{"compound": "Br2 I4 Rb2 Tc1(001) surface", "space_group": "C2/m", "system": "slab thickness = 12.6 Å", "method": "MS-B86bl", "workfunction [eV]": 5.1}